[PBEsol] Cr3Si-type Mo3Pt, Li-on-Mo substitution, 1 out of 24: DOS near EF (about ±0.4 eV) = 0.970 states/eV per atom
[MACE-MPA-0+D3(BJ) (machine-learned potential)] ordered GaSe0.75S0.25 (space group No. 31), neutral Se-on-S antisite defect, relative to the pure elements, supercell of 32 atoms: defect formation enthalpy ΔHf = 0.2 eV